Computed values

As replacing Sn in kesterite Cu2ZnSnSe4 (1 of 5 replaced) was studied in r²SCAN+D3(BJ), where its energy of substitution equals 1.6 eV.
Ta substituting for Ca in CaCo5 (P6/mmm) (1 in 6) was studied in DFT-r2SCAN, where its energy of substitution equals 0.5 eV.
Zr replacing Sc (8-fold site) in trigonal Sc3Zn2Ga (P-3m1, trigonal) (1 of 18 replaced) was studied in r²SCAN+D3(BJ), where its energy of substitution equals 0.3 eV.
P substituting for Cu in orthorhombic Cu2GeSe3 (Imm2) (1 in 10) was studied in DFT-HSE06, where its energy of substitution equals 2.6 eV.
Within HSE06+D3(BJ), O replacing Cl (site 2 of 2) in rhombohedral Cu2SnCl6 (R3, rhombohedral) (1 of 24 replaced) is found to have an energy of substitution of 1.0 eV.
Br replacing Te (5-fold site) in orthorhombic La4Te7 (Cmm2, orthorhombic) (1 of 21 replaced) was studied in DFT-HSE06 (remark: doubtful), where its energy of substitution equals -0.2 eV.
Cr replacing Bi in monoclinic Ba2BiTaO6 (C2/m, monoclinic) (1 of 4 replaced) was studied in DFT-PBEsol, where its energy of substitution equals -1.2 eV.
In replacing Zn in rhombohedral Ca3ZnO (R-3m, rhombohedral) (1 of 7 replaced) was studied in DFT-PBEsol, where its energy of substitution equals -1.1 eV.
Pt replacing vanadium in L10 VIr (1 of 16 replaced) was studied in DFT-PBEsol, where its energy of substitution equals 0.3 eV.
Ga replacing Ni (site 1 of 2) in α-NiMoO4 (1 of 4 replaced) was studied in r²SCAN+rVV10, where its energy of substitution equals -0.7 eV.
Within AM05, Na substituting for K (next to 3 Bi and 6 K) in RbK2Bi (P-6m2) (1 in 12) is found to have an energy of substitution of 0.1 eV.
Ga replacing Sn (site 3 of 4) in trigonal TaSn4S7Se3 (P3m1, trigonal) (1 of 12 replaced) was studied in r²SCAN+D3(BJ), where its energy of substitution equals 0.3 eV.
Within r²SCAN+D3(BJ), As replacing O (site 1 of 5) in orthorhombic BaMgTe2O7 (Ama2, orthorhombic) (1 of 28 replaced) (remark: doubtful: it includes the strain energy of another functional's geometry) is found to have an energy of substitution of 4.7 eV.
Vanadium replacing Ga in rock-salt GaN (1 of 16 replaced) was studied in TM (remark: doubtful: it includes the strain energy of another functional's geometry), where its energy of substitution equals -0.8 eV.
Cl substituting for O in antiperovskite Rb3AuO (Pm-3m) (1 in 7) was studied in DFT-PBEsol, where its energy of substitution equals -1.1 eV.
Within r²SCAN-L, Ge replacing Si in tetragonal TiNb2Si2 (P4/mbm, tetragonal) (1 of 12 replaced) (remark: doubtful: it includes the strain energy of another functional's geometry) is found to have an energy of substitution of 0.5 eV.
Hf replacing Pt in cubic PtIn2 (Fm-3m, cubic) (1 of 8 replaced) was studied in DFT (LDA) (remark: doubtful: it includes the strain energy of another functional's geometry), where its energy of substitution equals 3.2 eV.
Within rev-vdW-DF2, Ti replacing Nb in tetragonal NbRuCu (I4mm, tetragonal) (1 of 9 replaced) (remark: doubtful: it includes the strain energy of another functional's geometry) is found to have an energy of substitution of -0.8 eV.
Within optB86b-vdW, Re substituting for Mn in MnFeSi2 (Fm-3m) (1 in 8) (remark: doubtful: it includes the strain energy of another functional's geometry) is found to have an energy of substitution of 1.1 eV.
Within DFT-PBEsol, Ca replacing Sc in monoclinic La2ScAlO6 (P21/c, monoclinic) (1 of 4 replaced) is found to have an energy of substitution of 4.7 eV.
Within DFT-PBEsol, Sc substituting for Nb in Nb3Te (Pm-3n) (1 in 24) is found to have an energy of substitution of -0.2 eV.
Within DFT-HSE06, Pt replacing Au in tetragonal Zr2AuAl2 (P4/mbm, tetragonal) (1 of 8 replaced) (remark: doubtful: it includes the strain energy of another functional's geometry) is found to have an energy of substitution of -1.4 eV.
Zn replacing Al in tetragonal CdAl2Te4 (P-42m, tetragonal) (1 of 8 replaced) was studied in MACE-MPA-0 (machine-learned potential), where its energy of substitution equals 0.3 eV.
W substituting for Sc (10-fold site) in Sc3Pd2 (R-3) (1 in 18) was studied in DFT-PBEsol, where its energy of substitution equals 2.5 eV.
Sn replacing Sb in rhombohedral Ti6CSb (R-3, rhombohedral) (1 of 4 replaced) was studied in DFT (LDA) (remark: doubtful: it includes the strain energy of another functional's geometry), where its energy of substitution equals 0.5 eV.
Within SevenNet-l3i5 (machine-learned potential), F substituting for O in RuO2 (P42/mnm) (1 in 16) is found to have an energy of substitution of -0.7 eV.
Within DFT-HSE06, Pb replacing Sb in cubic Ni3Sb (Pm-3n, cubic) (1 of 8 replaced) is found to have an energy of substitution of 1.5 eV.
Within DFT-HSE06, P replacing S (site 2 of 2) in orthorhombic Y4AlS3 (Cmmm, orthorhombic) (1 of 12 replaced) is found to have an energy of substitution of 0.6 eV.
Br substituting for Se in MgCdZn2Se4 (I-42m) (1 in 16) was studied in DFT-r2SCAN, where its energy of substitution equals 1.4 eV.
Within DFT-PBEsol, W replacing Ca in cubic antiperovskite Ca3GeO (1 of 24 replaced) (remark: doubtful) is found to have an energy of substitution of 5.4 eV.
Within DFT-r2SCAN, Sc replacing Zr in cubic Zr3Au2Al (Fd-3m, cubic) (1 of 12 replaced) is found to have an energy of substitution of -0.4 eV.
Within vdW-DF-C09, As replacing Bi (12-fold site) in tetragonal Ba5Bi2O2 (P4/mmm, tetragonal) (1 of 8 replaced) (remark: doubtful: it includes the strain energy of another functional's geometry) is found to have an energy of substitution of 0.1 eV.